1. LaSc2P3 (P-3m1): DFT-r2SCAN interband ε2 (3 eV) 11, interband ε2 (5 eV) 8.3
2. La2CuAl (P2_1/m): DFT-r2SCAN interband ε2 (3 eV) 9.6, interband ε2 (5 eV) 4.9